Calculated properties

Calculations on Cu₂HgSiSe₄ in I4̄2m, #121 (biaxially strained by -3% in the (001) plane) with PET-OMAD-S (machine-learned potential) yield a lowest optical-branch frequency at the BZ center (negative for an imaginary mode) of 32.54 cm⁻¹.

With DFT (PBEsol), we obtain for tungsten(VI) oxide in P4/nmm, #129 (under +4.5% shear between [001] and [110]) a lowest optical-branch frequency at the BZ center (negative for an imaginary mode) of -173.2 cm⁻¹.

With MACE-MPA-0 (machine-learned potential), we obtain for Si₇C in Pm, #6 a lowest optical-branch frequency at the BZ center (negative for an imaginary mode) of 110.6 cm⁻¹.

Calculations on SiGe in P3m1, #156 (external pressure of 1.5 GPa) with GFN1-xTB (tight binding) yield a lowest optical-branch frequency at the BZ center (negative for an imaginary mode) of 47.85 cm⁻¹.